* Al2LaO12Y5 in #8: HSE06@PBE calculated energy gap 6.1 eV